First-principles data

## substrate-free HfO$_2$ film with a thickness of 12 cation layers, cut parallel to the (101) plane of the polar Pca21 crystal, c-axis polarization, 1×2 surface periodicity, positive face gaining and negative face losing 1 O²⁻ per 73 Å²
r²SCAN+rVV10 results
remark: not checked against measurements; the k-mesh can miss a band edge
IP of the P+ surface: 6.84 eV
VBM depth below the vacuum level of the negative polar face: 6.01 eV
electron affinity E$_{vac}$ − E$_C$ on the side with positive bound polarization charge: 2.87 eV
P− surface electron affinity: 2.04 eV
computed band gap (counting any surface states): 4.0 eV

## decomposition of surface-bound CCHCH$_2$CHCCHCH$_2$CO to surface-bound CCHCH$_2$CHCCCH$_2$CO and hydrogen adatom on Ir(111)
harmonic transition-state theory on optB88-vdW//rev-vdW-DF2 results
remark: the same calculation in rev-vdW-DF2 missed its lab check on barriers
log10 of the forward rate constant in s⁻¹ at 200 °C: 7.4
log10 of the forward rate constant in s⁻¹ at 300 °C: 8.5
log10 of the forward rate constant in s⁻¹ at 400 °C: 9.3
base-10 logarithm of the per-site reverse rate constant in s⁻¹ at 300 °C and unit coverages: 6.4

## hydroxylated monoclinic ZrO$_2$($\bar{1}$11) with 4.5 bridging OH nm⁻², reaction O-H* + HfCp2Me2 → O-Hf(C5H5)Me2* + CpH (HfCp2Me2 = bis(cyclopentadienyl)dimethylhafnium), 1.33 nm² supercell, gas pressure 10 Pa
transition-state theory on optB88-vdW//r²SCAN+rVV10 results
remark: r2SCAN+rVV10 missed its lab check on sticking probabilities; a lower path may exist; includes a rearrangement of the surface; with estimated vibrations
common logarithm of the net per-site reaction rate in s⁻¹ at 150 °C, competition from other reactions ignored: 1.7
common logarithm of the net per-site reaction rate in s⁻¹ at 250 °C, competition from other reactions ignored: 0.9
common logarithm of the net per-site reaction rate in s⁻¹ at 350 °C, competition from other reactions ignored: 0.4
common logarithm of the net per-site reaction rate in s⁻¹ at 450 °C, competition from other reactions ignored: 0.1

## gaseous Mn(nacnac)2, nacnac: N,N'-dimethyl-2,4-pentanediiminato
ωB97M(2)//PBE0-D3(BJ) results
energy of the quartet relative to the sextet: 52.6 kJ/mol

## Si(100)-(2×1), with one H on each dimer atom, Ta atom (bonded to H and 5 Cl) of intact adsorbed TaCl5, coverage 0.85 per nm²
HSE06 ΔSCF on r²SCAN+rVV10 geometries results
remark: not checked against measurements; less sure, as electrons probably drifted into a level that the hole pulls down; less sure for a transition metal in a compound
Ta 4f7/2 XPS peak shift in binding energy, referenced to Ta with 5 bonded Cl neighbours in TaCl$_5$ vapour: -2.20 eV

## dissociative electron ionisation of an isolated WF$_5$(SH) molecule into WF$_4$(SH)⁺, atomic fluorine and 2 outgoing electrons
r²SCAN-D4//ωB97X-D3(BJ) results
remark: not checked against measurements
thermodynamic energy threshold E$_{thr}$ at 0 K: 13.07 eV

## polar Pca2_1 Hf$_{0.5}$Zr$_{0.5}$O$_2$(001) slab between the (110) faces of two molybdenum electrodes shorted together, 8 cation planes thick, ordered alloy, bcc Mo strained to fit the film, abrupt single-domain model, polarization counted from cubic fluorite, with Al in place of all the outermost cations and 1/2 O removed for each outermost cation at its top interface, at the bottom electrode
PBEsol on r²SCAN+rVV10 geometries results
remark: the same calculation in r2SCAN+rVV10 missed its lab check; includes any change in the interface's bonding
n-type SBH difference between polarization states (away from minus toward the electrode): 0.10 eV

## Pt3Al [Pm-3m], r2SCAN structure
r2SCAN meta-GGA results
remark: the lattice has imaginary phonons at 295 K in one or more functionals
ρλ at constant λ: 9.86 ×10⁻¹⁶ Ω m²